We ran LC-ωPBE-D3(BJ)/SMD//B3LYP-D4 with no outer waters on the aqueous conversion of [Ru(C6H4O2)2(H2O)2]⁻ (octahedral, doublet, ligand bound by 4 phenolic O) to [Ru(C6H4O2)(C6H5O2)(OH)(H2O)2]⁻ (octahedral, doublet, ligand bound by 3 phenolic O, protonated at phenolic O) (balanced by liquid water; ligand, in any protonation state: catecholate) (remark: not checked against measurements) and found that its standard Gibbs energy change at 25 °C is 24.6 kJ/mol.
When the aqueous conversion of [Ce(OH)4(H2O)2] (distorted octahedral, singlet) to [Ce(OH)4(H2O)3] (pentagonal bipyramidal, singlet) (balanced by liquid water) is calculated with PBE0-D3(BJ)/SMD//B3LYP-D4 with no outer waters (remark: not checked against measurements), the standard Gibbs energy change at 25 °C is 24.3 kJ/mol.
We ran PBE0-D3(BJ)/SMD//B3LYP-D4 with no outer waters on the aqueous conversion of [Bi(C3H4N2)(H2O)7]³⁺ (dodecahedral, singlet, ligand bound by 1 ring N, protonated at ring N) to [Bi(C3H4N2)(H2O)8]³⁺ (capped square antiprismatic, singlet, ligand bound by 1 ring N, protonated at ring N) (balanced by liquid water; ligand, in any protonation state: pyrazole) (remark: not checked against measurements) and found that its standard Gibbs energy change at 25 °C is 15.0 kJ/mol.
We ran PBE0-D3(BJ)/SMD//B3LYP-D4 with no outer waters on the aqueous conversion of [Zn(NH2OH)(OH)(H2O)4]⁺ (octahedral, singlet, ligand bound by 1 amine N, protonated at O on N) to [Zn(NH2OH)(OH)(H2O)3]⁺ (trigonal bipyramidal, singlet, ligand bound by 1 amine N, protonated at O on N) (balanced by liquid water; ligand, in any protonation state: hydroxylamine) (remark: not checked against measurements) and found that its standard Gibbs energy change at 25 °C is 4.0 kJ/mol.